First-principles data

crystal, case, method, remark, result
the reaction Ti(NH2)Cl* → TiCl* + NH2* on N/Ti-terminated TiN(100), -, r2SCAN+rVV10//rev-vdW-DF2, this method puts whole depositions too far uphill, energy of reaction with all species adsorbed separately 1.87 eV
Cl-covered Si(110), "band of the symmetric Si-Cl stretch of Cl bonded to Si (one mode per cell) at the reacting site after the step SiCl2(g) + Cl* → SiCl3* (at a surface Si atom), 1.3 nm² cell", r2SCAN+rVV10, "not checked against measurements; this method's intensities are noisy on Si and Ge, and weak ones by twofold or more; the product may have lower forms", "integrated IR absorption intensity per cell, polarised along the surface normal 41 km/mol"
the reaction cyclo[C(CH2CH3)(SiI3)CHCHCHCH]* → cyclo[C(CH2CH3)(SiI2)CHCHCHCH]* + I* on Si-terminated NiSi2(111), -, rev-vdW-DF2, "this method missed its lab check; the barrier may be too low, as DFT didn't follow the whole path", forward activation barrier from the adsorbed reactant 0.78 eV; saddle-point energy with respect to the gaseous reactant -0.31 eV
"e + ReI → Re+ + I- + e (ion-pair production, gas phase)", -, PBE0-D3(BJ)//ωB97X-D3(BJ), not checked against measurements; a ground state's spin is unsure, thermochemical threshold at 0 K 6.84 eV